Simulation summary

amorphous HfO2 with 6.7 OH per nm², diethylzinc adsorbed on a full inhibitor layer of butanethiol (bound by BuSH + OH* → C4H9S* + H2O; 3.3 per nm²), 1.19 nm² cell, gas at 10 Pa by transition-state theory on optB88-vdW//r²SCAN+rVV10 (remark: not checked against measurements; one patch of a glass that a learned potential made; with estimated vibrations) -> log10(equilibrium coverage) of the molecularly adsorbed species at 250 °C, as a fraction of sites and with reactions neglected -7.4